a-Hf$_{2}$Si$_{2}$O$_{5}$N$_{2}$, reaction Hf-O + HCl → Hf-Cl + H-O of one molecule with one Hf-O bond, one representative reaction site, r(Hf–O) = 2.33 Å, first shell of attacked Hf: 5 O + 3 N, of leaving O: 1 Si + 2 Hf, at 92° and 100° from the O–Hf bond by PBE0-D3(BJ) on r2SCAN+rVV10 geometries (remark: the same calculation in r2SCAN+rVV10 missed its lab check on reaction energies; a learned potential made the glass; other bonds change too; the search is unsure in glasses with a metal; the molecule falls apart with no barrier; includes a lasting rearrangement of the glass) => product-state energy with the free molecule plus empty glass as the zero of energy (negative = more stable) 0.11 eV
A-type La$_{2}$O$_{3}$, N-on-O substitution, total magnetic moment 0 μB for q = +1 and 1 μB for q = 0, metastable configuration at q = +1 by HISS + one-dimensional multiphonon theory with HSE06 coupling (remark: one charge is never the lowest (negative U); a lower electronic state was found; the carrier changes its orbital on the way; the host also self-traps holes; from an extrapolated curve; such values missed their lab check badly, and real capture can be far faster) => σ$_{p}$ (direct multiphonon, 300 K, q = 0) 1.4e-15 cm²
a-Ga-Zn-O (cation ratio Ga:Zn = 1:1), O atom (bonded to 1 Ga and 2 Zn; 2.90 Å from the defect) at an O vacancy holding one H (charge +1; as H on metal; the missing O was bonded to 1 Ga and 2 Zn; nearest metals Zn at 1.7 Å, Zn at 2.0 Å, Ga at 2.9 Å, Ga at 3.0 Å and Ga at 3.4 Å) by HSE06 on r2SCAN geometries (remark: such values missed their lab check; a learned potential made the glass) => ¹⁷O quadrupole coupling constant (C_Q) 5.05 MHz
gas-phase conversion of RuF₅ to RuBrF₄ via protonolysis by HBr with release of HF by ωB97X-D3(BJ) => length of the newly formed Ru–Br bond in the first product 2.29 angstrom, Ru–Br Mayer bond order in the first product (new bond) 1.26, Hirshfeld charge q(Ru) in the first product 0.87 e, newly formed H–F bond distance in product 2 0.93 angstrom, Mayer's bond order for the new hydrogen-fluorine bond in the second-listed product 0.97
alpha-Al2O3 in R-3c, Tc on Al's site, net spin 1 μB at charge +3 and 2 μB at charge +2 by r²SCAN (remark: one charge would lose its carrier to a band; such energies were too low in their lab check) => E$_{em}$^vert (e⁻ capture, initial q = +3) 6.36 eV, vertical photoionization energy for hole emission from charge state +3 0.79 eV
diffusion of the interstitial H along the coincidence interface of NiAl(110) with Si-terminated 3C-SiC(111), matched at 10:14 surface cells, rotated by 10.9°, SiC strained by 1.4% and -0.6% by r²SCAN (remark: this method missed its lab check; an idealized interface) => [001] migration barrier 0.67 eV, [1$\bar{1}$0] migration barrier 0.73 eV, lowest activation energy for migration along the boundary minus that in the bulk 0.12 eV, migration barrier in the easiest direction minus the bulk's, plus the segregation energy -0.52 eV
free-standing HfO$_{2}$ slab (parent phase: polar orthorhombic Pca21, orientation: (010), cation layers: 6), polar axis [001], NH$_{3}$-covered surfaces (2 NH$_{3}$/26 Å² each) by r2SCAN on r2SCAN+rVV10 geometries (remark: not checked against measurements; the bare film is only metastable) => mean NH$_{3}$ uptake energy per molecule, relative to the adsorbate-free film (negative if downhill) -1.291 eV
double-layer WSSe with AbA BcB stacking order and Se-terminated outer surfaces (planes Se, W, S, S, W, Se), 4 GPa pressure applied perpendicular to the layers, first letter is the lowest site, anion sites in capitals by rev-vdW-DF2 (remark: not checked against measurements) => VB edge position relative to E$_{vac}$ on the upper side -4.535 eV, vacuum-aligned CBM (top-side vacuum reference) -3.711 eV
C diffusion along the coincidence interface of Cu(111) with Si-terminated 3C-SiC(111), 13:9 coincidence cell, rotation angle 13.9°, SiC strained by -1.4% and -1.4% by GGA-PBEsol (remark: the same calculation in r2SCAN missed its lab check; an idealized interface) => activation energy for diffusion along [$\bar{1}$01] (including any defect formation energy) 0.77 eV, activation energy for diffusion along [1$\bar{2}$1] (including any defect formation energy) 0.77 eV, activation energy in the easiest direction minus the bulk value -0.43 eV, activation energy of the triple product sδD_gb minus that of bulk diffusion (easiest direction) -0.71 eV
amorphous Cu$_{50}$Ta$_{50}$ with one Ta atom replaced by Be, mean across local environments, one per site by PBEsol on r2SCAN geometries (remark: not checked against measurements; a learned potential made the glass; only 2 sites gave a value; sites were chosen for an easy hop of the host's atom) => attractive interaction energy with a neighbouring Ta vacancy (negative if repulsive) -0.39 eV, migration barrier into a neighboring Ta vacancy 0.27 eV
CH3OH adsorbed on Ru(0001) precovered with 0.6 cymene per nm², 1.59 nm² cell, cymene: p-cymene by RPBE//rev-vdW-DF2 (remark: the same calculation in rev-vdW-DF2 missed its lab check on clean surfaces) => adsorption energy E$_{ads}$ (negative = bound) 0.00 eV
As2 Se3 in C2/m, No. 12, Au-on-As substitution, 4i Wyckoff site, 3 Se neighbours, mean distance 2.47 Å by HSE => closest gold–selenium distance, charge state +2 2.51 angstrom, gold displacement from the lattice site in the +2 charge state 0.60 angstrom, closest gold–selenium distance, charge state +1 2.57 angstrom, gold displacement from the lattice site in the +1 charge state 0.44 angstrom, closest gold–selenium distance, charge state 0 2.53 angstrom, gold displacement from the lattice site in the 0 charge state 0.66 angstrom
β-Si$_{3}$N$_{4}$ in P6$_{3}$/m, No. 176, pair made of a B-on-Si substitution and a Ti-on-Si substitution, most favourable atomic arrangement for each defect charge by r²SCAN (remark: the pair may not be bound; not checked against measurements) => (2-/-) defect level above the top of the valence band 3.66 eV, pressure coefficient of the (-1/-2) transition level relative to the valence band maximum 18 meV/GPa, pressure coefficient of the (-1/-2) transition level relative to the conduction band, as depth below the CBM -4 meV/GPa
Al7 B1 N8 in Cm, No. 8, Co-on-B substitution, alloy with ordered site occupancies, growth conditions best suited to forming the defect, μ_Co − μ_Co(elemental) = 0 eV, μ_B − μ_B(elemental) = -1.72 eV by r2SCAN with HSE06 band edges (remark: the host itself is unstable; the chemical potentials are unsure; not checked against measurements) => formation energy ΔE$_{f}$ with the Fermi level at the center of the bandgap -0.50 eV
reaction cyclo[C(CC)CHCHCHCH]* → CHCHCHCHCCC* on Mo(110) precovered with 10.7 O per nm², in-plane cell area 1.12 nm² by RPBE//rev-vdW-DF2 (remark: not checked against measurements; the layer rearranges into a higher form than its reference, and a lower one may exist; the layer has a lower arrangement that the search missed) => ΔE of reaction with adsorbates at infinite separation 0.52 eV
Pbcn-Hf$_{0.5}$Zr$_{0.5}$O$_{2}$ containing 6.25 at.% Sc (cation basis) and 3.12 at.% H (anion basis), fully relaxed Hf$_{15}$Zr$_{15}$Sc$_{2}$O$_{62}$H$_{2}$ supercell, one special quasi-random structure by r²SCAN (remark: not checked against measurements) => energy relative to the polar o-phase (Pca2_1) 61.7 meV per formula unit
second transition state in the aqueous cleavage of the Ge-N bond of GeF3-NHGe(OH)3 (a cluster model of the oxidised surface of a nitride of Ge) by acid hydrolysis with H3O⁺, 3 further explicit waters, etchant at 1 mol/L, associative path; at this point: H transfer by B3LYP-D4/C-PCM => Ge–N distance to the leaving group 1.884 angstrom, imaginary frequency magnitude 764 1/cm
amorphous mixed oxide of indium, gallium and zinc in the atomic proportions 3:1:1, O atom (bonded to 4 In at 2.13 to 2.23 Å), melt-quench model no. 5, without defects by HSE06 on r2SCAN geometries (remark: such values missed their lab check; a learned potential made the glass; the sign means little, as η is near 1) => ¹⁷O quadrupole coupling constant (C_Q) -1.63 MHz
Al(CH$_{3}$)$_{3}$* → Al(CH$_{3}$)$_{2}$* + CH$_{3}$* on the (110) face of NiAl, Al/Ni-terminated, with 7.5 CH$_{3}$ nm⁻² preadsorbed, in-plane cell area 0.94 nm² by optB88-vdW//rev-vdW-DF2 (remark: the same calculation in rev-vdW-DF2 missed its lab check on clean surfaces' barriers; the layer rearranges into a higher form than its reference, and a lower one may exist; an adsorbed state may be short-lived; the layer rearranges into a lower form than its reference; the layer has a lower arrangement that the search missed; the barrier may be too high, as the path starts above the reactants' lowest state; the saddle has no imaginary mode on a rigid slab) => reverse reaction barrier with respect to separately adsorbed products 0.88 eV
clean β-Ga$_{2}$O$_{3}$(010) surface, F atom (in F4Mo; bonded to Mo; F-Mo 1.83 Å) of reacted MoF6 (split into F4Mo (on Ga and O) and 2 × F (on Ga)), 0.73 nm⁻² coverage by r2SCAN ΔSCF on r2SCAN+rVV10 geometries (remark: not checked against measurements; the surface is metastable, as it has a lower form; other products may be lower; less sure, as electrons probably drifted into a level that the hole pulls down) => F 1s core-electron binding energy shift (ΔCEBE) relative to F bound to Mo in an isolated MoF$_{6}$ molecule -2.26 eV, final-state contribution to the F 1s core-level shift relative to F bonded to Mo in gas-phase MoF$_{6}$ -1.80 eV
hydroxylated wurtzite ZnO(10-10), with 3.0 terminal OH, 3.0 bridging OH and 3.0 H2O per nm², C atom (in C4H10AlO; bonded to 3 H and C; one of 2 alike) of the adsorbed product of the step O-H* + AlMe2(OiPr) → O-AlMe(OiPr)* + CH4, coverage 0.75 per nm² by HSE06 ΔSCF on r2SCAN+rVV10 geometries (remark: not checked against measurements; the product may have lower forms) => C 1s binding energy shift relative to C bonded to 3 H and C in gas-phase AlMe2(OiPr) -0.89 eV
first transition state for cleavage of the Si–O bond in the SiO$_{2}$ cluster model Si(OSiH$_{3}$)F$_{2}$-OSiH$_{3}$ by HF$_{2}$⁻ in aqueous solution, 6 further explicit waters, etchant at 1 mol/L, associative path; at this point: Si-F forms by B3LYP-D4/C-PCM => Si–O distance to the leaving group 1.609 angstrom, imaginary frequency magnitude 123 1/cm, Si-F distance (forming bond) 2.377 angstrom, angle between the forming bond and the leaving-group bond 80 degrees
zinc-blende GaAs in F$\bar{4}$3m, No. 216, pair made of antisite Ga on the As sublattice and a missing As atom, charge +2, spin 1/2, about Cs symmetry, nucleus: As with 4 Ga at 2.39 to 2.47 Å, 3.98 Å from the atom with the most spin, mean of 2 alike by DD-PBE0 on HSE06 geometries (remark: probably depends on the cell's size) => ⁷⁵As NQCC 36.8 MHz, net unpaired spin inside the atomic Voronoi polyhedron 0.015 electrons
hexagonal BN, pair made of an Al-on-B substitution and a Si-on-B substitution, at the measured lattice, charge 0, spin 1/2, about C1 symmetry, nucleus: Al with 4 N at 1.75 to 2.07 Å, part of the defect, 2.78 Å from the atom with the most spin by r2SCAN on HSE06 geometries (remark: the isotropic part lacks core polarization) => ²⁷Al Fermi contact coupling A$_{iso}$ -3.60 MHz, ²⁷Al dipolar hyperfine coupling b (A$_{∥}$ = a$_{iso}$ + 2b) 0.66 MHz
Aurivillius-phase SrBi2Ta2O9 in Cmc21, interstitial Au by r2SCAN with HSE06 band edges (remark: a lower state may be missing; spin-orbit coupling matters here, and is left out; less sure for a partly filled d or f shell; the host's gap is unsure) => (+/3+) defect level above the top of the valence band 1.69 eV, (+/3+) defect level below the bottom of the conduction band 2.08 eV, (-/+) defect level above the top of the valence band 3.18 eV, (-/+) defect level below the bottom of the conduction band 0.59 eV
Al1 N1 in P6$_{3}$mc, No. 186, ordered B-for-Al substitution (1 per 8 Al sites), B4 parent lattice, cell formula Al$_{7}$BN$_{8}$, cell symmetry P3m1, total charge 0, tensile axis [0001], uniaxial stress conditions by RPBE (remark: the structure may change to another form before the highest stress) => true tensile stress σ at ε = 21.6% 27.9 GPa
an adlayer of Cp on Ir(100), 1.86 nm² cell by RPBE//rev-vdW-DF2 (remark: not checked against measurements; a forced packing, past saturation) => E$_{f}$ per adsorbate at 3.8 nm⁻² (average, referenced to CH$_{4}$(g) and H$_{2}$(g)) 6.13 eV, E$_{f}$ per adsorbate at 4.3 nm⁻² (average, referenced to CH$_{4}$(g) and H$_{2}$(g)) 6.57 eV, E$_{f}$ per adsorbate at 4.8 nm⁻² (average, referenced to CH$_{4}$(g) and H$_{2}$(g)) 7.05 eV
amorphous In-Ga-Zn oxide (In:Ga:Zn = 2:1:2), Zn atom (bonded to 4 O; 3.02 Å from the defect) at interstitial H (charge -1; as a hydroxyl; nearest metals Zn at 2.4 Å, In at 2.5 Å, Zn at 2.6 Å, Zn at 3.0 Å and In at 3.0 Å) by HSE06 on r2SCAN geometries (remark: such values missed their lab check; a learned potential made the glass; it may ionize in a larger cell; metals trap two of the electrons, and in HSE06 such forms are almost never as stable as charge +1; includes a lasting rearrangement of the glass; the sign means little, as η is near 1) => ⁶⁷Zn quadrupolar coupling constant C_Q -17.8 MHz
zinc-blende GaSb, pair made of antisite Ga on the Sb sublattice and antisite Ga on the Sb sublattice, most favourable atomic arrangement for each defect charge by DD-r2SCAN (remark: the pair may not be bound; not checked against measurements) => lowest principal value of the force dipole tensor at defect charge q = -3, Fermi level at the top of the valence band (positive when it dilates the crystal) -9.6 eV, middle of the three eigenvalues of the elastic dipole P, charge state q = -3, Fermi level pinned at the VBM, P > 0 for expansion -3.6 eV, elastic dipole tensor, max. principal value (q = -3, E$_{F}$ at VBM, > 0 for expansion) -3.0 eV
amorphous mixed oxide of indium, gallium and zinc in the atomic proportions 1:4:1, Ga atom (with a share of the trapped electrons; neighbours O at 1.83, 1.90 and 1.91 Å; nearest metal In at 2.64 Å; 1.48 Å from the defect) at an O vacancy (charge 0; the missing O was bonded to 1 In, 1 Ga and 1 Zn; nearest metals Ga at 1.5 Å, In at 1.8 Å, Zn at 2.5 Å, Ga at 3.3 Å and Ga at 3.5 Å) by r2SCAN ΔSCF (remark: not checked against measurements; a learned potential made the glass) => Ga 2p chemical shift in binding energy, referenced to the average of all Ga sites in the defect-free film -0.74 eV
CH$_{3}$* → CH$_{2}$* + H* on Si-terminated PtSi(011) (b < a < c) with 15.8 Si nm⁻² preadsorbed, in-plane cell area 1.58 nm² by harmonic transition-state theory on r2SCAN+rVV10//rev-vdW-DF2 (remark: the same calculation in rev-vdW-DF2 missed its lab check on clean surfaces' barriers; the surface itself rearranges; the layer rearranges into a lower form than its reference; an adsorbed state may be short-lived; the barrier may be too high, as the path starts above the reactants' lowest state; the search may have missed a lower arrangement of the layer) => log10 of the reverse rate coefficient in s⁻¹ per surface site at 300 °C, for unit coverages of the reacting species -5.5
α-quartz SiO2 in P3221, N on O's site next to interstitial H, net spin 1 μB at charge +1 and 0 μB at charge 0 by DD-r2SCAN (remark: such values missed their lab check) => relaxation energy in charge state +1, from the equilibrium geometry of charge state 0 1.46 eV, Huang–Rhys factor in charge state +1, starting from the geometry of charge state 0 26, effective vibrational energy ħΩ of the charge +1 state along the +1/0 configuration coordinate 48 meV, relaxation energy in charge state 0, from the equilibrium geometry of charge state +1 1.54 eV, Huang–Rhys factor in charge state 0, starting from the geometry of charge state +1 25, effective vibrational energy ħΩ of the charge 0 state along the +1/0 configuration coordinate 55 meV